Computed values

| formula | space group | case | theory | summed spin population Σρ(Cd) [electrons] | summed spin population Σρ(Si) [electrons] |
|---|---|---|---|---|---|
| diamond cubic silicon | Fd-3m, #227 | Cd(Si), +1 charge state, S = 3/2, nearly tetrahedral (Td) symmetry | PBEsol on HSE06 geometries | 0.27 | 2.73 |